When Sn_Al in AlN (charge 0, spin 1/2, about Cs symmetry, nucleus: Al with 4 N at 1.89 to 1.90 Å, 5.22 Å from the atom with the most spin) is calculated with DD-PBE0 on HSE06 geometries (remark: this charge is never the stable one), the ²⁷Al C_Q is 1.82 MHz and the net unpaired spin inside the atomic Voronoi polyhedron is 0.003 electrons.